Simulation summary

Calculations on orthorhombic Ta3W13 (Amm2) with r²SCAN yield an interband ε2 averaged over 800–2500 nm of 29.

Calculations on monoclinic HgLiNpO5 (C2/c) with r²SCAN shifted to the HSE06 gap yield a n∞ of 2.14, a high-frequency relative permittivity of 4.60, an index of refraction at 589 nm of 2.26, a long-wavelength birefringence of 0.135, a Δn at 589 nm of 0.172 and an energy at which direct absorption first reaches 1 per micrometre of 2.78 eV.

Calculations on orthorhombic Ba4Mo2Na2O11 (Amm2) with r²SCAN shifted to the HSE06 gap yield a n∞ of 2.03, a high-frequency relative permittivity of 4.13, an index of refraction at 589 nm of 2.10, a long-wavelength birefringence of 0.065, a Δn at 589 nm of 0.082 and a νd of 22.

Calculations on NiCr15O24 (R3) with r²SCAN+U yield an occupation n_3d per Ni atom of 8.2, an EF-referenced center of mass of the occupied Ni 3d partial DOS of -3.18 eV, an occupation n_3d per Cr atom of 4.1, an EF-referenced center of mass of the occupied Cr 3d partial DOS of -2.44 eV, an occupation n_2p per O atom of 5.0 and an EF-referenced center of mass of the occupied O 2p partial DOS of -3.87 eV.